tetragonal ordered Ta0.5Nb0.5S4 in No. 89; DFT (PBE); density of states within about 0.2 eV of the Fermi level: 0.230 states/eV per atom
cubic Pt4NiCo3 in No. 229; BLYP; density of states within about 0.2 eV of the Fermi level: 1.751 states/eV per atom; spin polarisation near the Fermi level: -82.53 %; largest spin moment on one atom: 1.984 μB
Ti3PtSi4 in Pm, +1.5% uniaxial strain along [010]; DFT (PBE); density of states within about 0.2 eV of the Fermi level: 0.653 states/eV per atom; energy relative to the unstrained cell: 1.562 meV/atom; uniaxial stress, positive in tension: 2.201 GPa
rhombohedral vanadium sesquioxide (V2O3) in No. 166, +0.8% (0001) biaxial strain; DFT (PBE); density of states within about 0.2 eV of the Fermi level: 0.420 states/eV per atom
monoclinic Ni5Fe2 in No. 12, +3% (001) biaxial strain; DFT (PBE); density of states within about 0.2 eV of the Fermi level: 1.068 states/eV per atom; spin polarisation near the Fermi level: -69.33 %; largest spin moment on one atom: 2.786 μB
monoclinic Mo3TaCN in No. 8, +1.5% (001) biaxial strain; r2SCAN meta-GGA; density of states within about 0.2 eV of the Fermi level: 0.552 states/eV per atom; energy relative to the unstrained cell: 7.212 meV/atom; mean in-plane stress, positive in tension: 5.840 GPa
trigonal MoTiSeS in No. 156; DFT (PBEsol); density of states within about 0.2 eV of the Fermi level: 0.698 states/eV per atom; mean Fermi velocity: 3.799 10⁵ m/s
YReOs2Si2 in Cmmm, at 1.5 GPa; optB86b-vdW; density of states within about 0.2 eV of the Fermi level: 0.706 states/eV per atom
tetragonal Ga5CoY in No. 123, at a pressure of 3 GPa; DFT (PBE); density of states within about 0.2 eV of the Fermi level: 0.278 states/eV per atom
tetragonal NbTiSr2O6 in No. 123, +1.5% (001) biaxial strain; WC; density of states within about 0.2 eV of the Fermi level: 0.218 states/eV per atom
trigonal MoHfSeTe3 in No. 156, keeping the TiMoSeTe3 lattice; rSCAN; density of states within about 0.2 eV of the Fermi level: 0.308 states/eV per atom
theta-TaN in P-6m2; DFT (PBE); density of states within about 0.2 eV of the Fermi level: 0.034 states/eV per atom; shear modulus (Hill average): 241.2 GPa; Young's modulus (Hill average): 585.3 GPa; elastic constant C11: 636.7 GPa; elastic constant C12: 202.4 GPa; elastic constant C13: 144.6 GPa; vs measured: TaN (hexagonal): Young's modulus = 590 GPa
rhombohedral ordered Ga0.5Al0.5 in No. 166; r²SCAN+rVV10; density of states within about 0.2 eV of the Fermi level: 0.398 states/eV per atom
monoclinic PbCu3O4 in No. 8, keeping the Sn3PbO4 lattice; rev-vdW-DF2; density of states within about 0.2 eV of the Fermi level: 0.769 states/eV per atom; spin polarisation near the Fermi level: -7.54 %; largest spin moment on one atom: 0.215 μB
tetragonal PbSnBa2O6 in No. 123; DFT (PBE) (remark: doubtful); density of states within about 0.2 eV of the Fermi level: 0.086 states/eV per atom
orthorhombic PdPtFeMn in No. 65; LDA (VWN); density of states within about 0.2 eV of the Fermi level: 1.140 states/eV per atom; spin polarisation near the Fermi level: -26.34 %; largest spin moment on one atom: 3.337 μB
TaSnSe4, sheet; DFT (PBE); density of states within about 0.2 eV of the Fermi level: 0.416 states/eV per atom
orthorhombic MoWTiTa in No. 59, uniaxial strain ε = -1.5% along [100]; r2SCAN meta-GGA; density of states within about 0.2 eV of the Fermi level: 0.954 states/eV per atom; energy relative to the unstrained cell: 2.569 meV/atom; uniaxial stress, positive in tension: -3.226 GPa
tetragonal Cd2Ru2LaB in No. 123; DFT (PBE); density of states within about 0.2 eV of the Fermi level: 0.647 states/eV per atom
cubic copper (Cu) in No. 227; WC; density of states within about 0.2 eV of the Fermi level: 0.326 states/eV per atom
tetragonal VMgSrO4 in No. 107, at a pressure of 15 GPa; r2SCAN meta-GGA; density of states within about 0.2 eV of the Fermi level: 0.262 states/eV per atom; spin polarisation near the Fermi level: 86.91 %; largest spin moment on one atom: 0.714 μB
B20 MnSi in P213; PBE+D2; density of states within about 0.2 eV of the Fermi level: 0.621 states/eV per atom; spin polarisation near the Fermi level: -51.34 %; largest spin moment on one atom: 0.988 μB; vs measured: ordered moment = 0.4 μB (cubic B20, for Mn, helimagnetic ordered state)
CdHfBi2 in R-3m, on the lattice of CdTiBi2; DFT-LDA; density of states within about 0.2 eV of the Fermi level: 0.701 states/eV per atom; mean Fermi velocity: 5.239 10⁵ m/s
tetragonal TiHf2N3 in No. 139; DFT (PBE); density of states within about 0.2 eV of the Fermi level: 0.341 states/eV per atom